At the HSE06 level, the neutral point defect V_Na in Ag₃Na₂KP₂ [No. 166] (32-atom host supercell) shows a theoretical widest DOS gap near the Fermi level E_F of 1.141 eV and a theoretical energy gap between occupied and unoccupied states of 0.000 eV.